DFT results

| Compound | Symmetry | System | Functional | Work function [eV] |
|---|---|---|---|---|
| MgCu2-type TbAl₂ | - | (100) face, outermost layer 2 Al, subsurface Tb | DFT-r2SCAN | 4.13 |
| EuCuAs | P6₃/mmc | (10-11) face, outermost layer Cu, subsurface As | DFT-r2SCAN | 3.77 |
| Sc₆Te₂Se | C2/m | (310) face, outermost layer Te, subsurface Sc | DFT-r2SCAN | 3.34 |
| Heusler Cu₂HfAl | - | (100) face, outermost layer a half-occupied layer of Cu, subsurface HfAl | DFT-r2SCAN | 4.40 |